Computed values

According to PBEsol ΔSCF on HSE06 geometries, a Si atom (bonded to 1 H at 1.49 Å, 1 O at 1.63 Å and 2 Si at 2.29 to 2.31 Å; bonded to the added H; 2.3 Å into the Si from the interface) at an O vacancy with added H (charge -1; 1.1 Å into the Si from the interface) in a stack of model structure 2 for the SiO₂-on-Si(001) system (remark: atoms' shifts narrowly missed their lab check; one small model of the interface; the passivant doesn't stay bonded at the defect; the frozen core made Si's shifts 12% too large in test molecules) has a Si 2p CLS vs. the same atom with the defect absent of -0.71 eV, an initial-state component of the Si 2p CLS vs. the same atom in the defect-free cell of -1.02 eV and a final-state contribution to the Si 2p core-level shift relative to the same atom without the defect of 0.31 eV.